Calculated properties

Crystal	Space group	Case	Method	Remark	Shortest H-V distance [Å]	Distance of H from the nearest ideal C site (a vacated one) [Å]
vanadium aluminum carbide	No. 194	H bound to the C vacancy, H coordinated by 6 V	DFT-r2SCAN	-	2.01	0.00
vanadium carbide	No. 225	H bound to the C vacancy, H coordinated by 6 V	DFT-r2SCAN	run without spin, though r2SCAN would give the crystal moments	2.19	0.00